Computed values

formula & system & functional & remark & result \\
\hline
sixfold-coordinated site on GaF$_3$(01$\bar{1}$2) & ligand transfer F* + SiHCl(CH3)2 → Cl* + SiHF(CH3)2, which hands Cl to a top Ga atom (originally bonded to 6 F), 2.01 nm² cell & HSE06-D3(BJ)//r2SCAN+rVV10 & not checked against measurements & energy of the deepest well located, relative to the separated reactants -1.92 eV; energy change from the most tightly bound state found to the separated products 1.31 eV \\
GaN(0001), with three F for every four top Ga atoms & ligand transfer F* + SiHCl(CH3)2 → Cl* + SiHF(CH3)2, which hands Cl to a top Ga atom (originally bonded to 3 N and 3 F), 1.40 nm² cell & ωB97M-V//r2SCAN+rVV10 & not checked against measurements; the polar slab has an unscreened field & energy of the deepest well located, relative to the separated reactants -2.19 eV \\
fluorine-passivated β-Ga$_2$O$_3$(010) with 11.6 fluorine atoms per nm² & ligand transfer F* + PCl3 → Cl* + PFCl2, which hands Cl to a top Ga atom (originally bonded to 3 F and 2 O), 1.37 nm² cell & ωB97M-V//r2SCAN+rVV10 & not checked against measurements; the surface is metastable, as it has a lower form & energy of the deepest well located, relative to the separated reactants -1.46 eV; energy change from the most tightly bound state found to the separated products 0.73 eV \\
α-AlF$_3$(01$\bar{1}$2) at the hexacoordinated surface site & ligand transfer F* + Ga(CH3)3 → CH3* + GaF(CH3)2, which hands CH3 to a top Al atom (originally bonded to 6 F), 1.92 nm² cell & ωB97M-V//r2SCAN+rVV10 & not checked against measurements & energy of the deepest well located, relative to the separated reactants -2.10 eV; energy change from the most tightly bound state found to the separated products 2.83 eV \\
HfF4(100) & ligand transfer F* + In(CH3)3 → CH3* + InF(CH3)2, which hands CH3 to a top Hf atom (originally bonded to 6 F), 1.52 nm² cell & ωB97M-V//r2SCAN+rVV10 & not checked against measurements & energy of the deepest well located, relative to the separated reactants -1.66 eV; energy change from the most tightly bound state found to the separated products 2.66 eV \\